{"formula": "GeSiO4", "sg": "P21/c", "case": "+1% uniaxial strain along [010]", "xc": "PET-OMAD-S (machine-learned potential)", "volume [Å³/atom]": 8.6}